Calculated properties

formula  case  functional  remark  segregation energy from its most stable site in bulk Ru (negative if bound) [eV]
Cl diffusion along the (11-21)[1-100] symmetric tilt grain boundary in hcp Ru  -  r²SCAN  this method missed its lab check  -1.13
Pt transport along the coincidence interface of Ru(0001) with TiN(111), Ti-terminated  16:13 surface unit cells, twist angle 13.9°, in-plane strain in TiN of 0.3% and 0.3%  RPBE  the same calculation in r2SCAN missed its lab check; an idealized interface  -0.63